Simulation summary

Task: estimate the vdW-DF-cx result for Hf2TiSiC4 in P3m1 (P3m1 order with 30% unlike pairs) (remark: doubtful: it includes the strain energy of another functional's geometry).
Answer: energy relative to the P3m1 order with 20% unlike pairs -17.26 meV/atom

Task: estimate the DFT (PBEsol) result for MgCd2HgTe4 in P3m1 (P3m1 order with 10% unlike pairs).
Answer: energy relative to the P3m1 order with 20% unlike pairs -1.126 meV/atom

Q: What does PET-OMAD-S (machine-learned potential) give for Mg2CdZnS4 in P3m1 (P3m1 order with 30% unlike pairs)?
A: The energy relative to the P3m1 order with 20% unlike pairs is 0.896 meV/atom.

Task: estimate the DFT (r2SCAN) result for Al3 As8 Ga3 In2 in P3m1, no. 156 (P3m1-ordered, unlike-pair fraction 0%).
Answer: energy relative to the P3m1 order with 20% unlike pairs -1.413 meV/atom

Task: estimate the OFR2 result for W2MoSiC4 in P3m1 (P3m1 order with 30% unlike pairs) (remark: doubtful: it includes the strain energy of another functional's geometry).
Answer: energy relative to the P3m1 order with 20% unlike pairs 0.267 meV/atom

Q: What does PET-MAD-S 1.6 (machine-learned potential) give for C4 Mo1 Si2 Ta1 in P3m1, no. 156 (P3m1-ordered, unlike-pair fraction 30%)?
A: The energy relative to the P3m1 order with 20% unlike pairs is 58.13 meV/atom.

Q: What does hybrid DFT (HSE06) give for C4 Hf2 Si1 Zr1 in P3m1, no. 156 (P3m1-ordered, unlike-pair fraction 10%)?
A: The energy relative to the P3m1 order with 20% unlike pairs is 0.205 meV/atom.

Task: estimate the PET-OMAD-S (machine-learned potential) result for WTiSi2C4 in P3m1 (P3m1 order with 40% unlike pairs).
Answer: energy relative to the P3m1 order with 20% unlike pairs 51.46 meV/atom

Task: estimate the mBEEF result for NbMo2SiC4 in P3m1 (P3m1 order with 30% unlike pairs) (remark: doubtful: it includes the strain energy of another functional's geometry).
Answer: energy relative to the P3m1 order with 20% unlike pairs 13.20 meV/atom

Q: What does PET-OMat-S (machine-learned potential) give for C5 Nb2 Si2 Zr1 in P3m1, no. 156 (P3m1-ordered, unlike-pair fraction 40%)?
A: The energy relative to the P3m1 order with 20% unlike pairs is 53.78 meV/atom.

Task: estimate the SCAN result for Cd1 Hg2 Mg1 Se4 in P3m1, no. 156 (P3m1-ordered, unlike-pair fraction 30%) (remark: doubtful: it includes the strain energy of another functional's geometry).
Answer: energy relative to the P3m1 order with 20% unlike pairs 2.065 meV/atom